Calculated properties

| compound | system | method | remark | result |
|---|---|---|---|---|
| (2×1)-reconstructed Si(100) surface with each dimer capped by one NH₂ and one H and all NH₂ on the same side of the row | band of the antisymmetric N-H stretch of weakly hydrogen-bonded NH2 bonded to Si (one mode per cell) at the reacting site after the step N-H* + SiMe3(NMe2) → N-SiMe3* + HNMe2, 1.2 nm² cell | PBEsol | not checked against measurements; the product may have lower forms; rough, from few k-points | infrared intensity per cell, sum of the two in-plane polarizations 68 km/mol |
| SiO₂(101) (α-cristobalite, 4.9 single silanols/nm²) | band of the antisymmetric C-H stretch of CH3 bonded to C (6 modes per cell) at the reacting site after the step O-H* + Hf(NEtMe)4 → O-Hf(NEtMe)3* + HNEtMe, 1.6 nm² cell | r2SCAN+rVV10 | not checked against measurements; the product may have lower forms | infrared band strength per cell for out-of-plane polarisation 48 km/mol |